First-principles data

r2SCAN+SOC predicts that Sn replacing Ge in Zr$_{3}$Nb$_{2}$Ge$_{3}$ (P6$_{3}$/mcm) (sublattice concentration 1/12) (remark: doubtful: it includes the strain energy of another functional's geometry) has an energy of substitution of 1.04 eV.

r²SCAN predicts that Hf replacing Zr in ZrMoSi$_{4}$C$_{6}$ (Pmm2) (sublattice concentration 1/4) has an energy of substitution of -0.16 eV.